{"formula": "tetragonal LiOH", "sg": "P4/nmm", "xc": "r²SCAN + spin-orbit coupling", "valence-band spin splitting [meV]": 0.00, "VB spin-splitting coefficient α [eV Å]": 0.00, "spin splitting ΔCB [meV]": 0.00, "conduction-band spin-splitting coefficient α [eV Å]": 0.00}
{"formula": "triclinic V2Te2O7F2", "sg": "P-1", "xc": "r²SCAN+U+rVV10", "24 component of the elastic stiffness tensor in Voigt notation [GPa]": 3.2, "25 component of the elastic stiffness tensor in Voigt notation [GPa]": 14.6, "26 component of the elastic stiffness tensor in Voigt notation [GPa]": -12.5, "34 component of the elastic stiffness tensor in Voigt notation [GPa]": -20.2, "35 component of the elastic stiffness tensor in Voigt notation [GPa]": 31.4, "36 component of the elastic stiffness tensor in Voigt notation [GPa]": -6.0}
{"formula": "monoclinic C10H14O3", "sg": "P2_1", "xc": "r²SCAN+rVV10", "formation energy [eV atom⁻¹]": -0.33}
{"formula": "tetragonal intermetallic LaRhCuGa2", "sg": "P4/nmm", "xc": "r²SCAN", "G [GPa]": 44.4, "Young's modulus E [GPa]": 117, "negative ratio of transverse to axial strain": 0.31, "crystal density [g/cm3]": 8.00, "bulk modulus −V(∂P/∂V) [GPa]": 103, "AU": 0.22}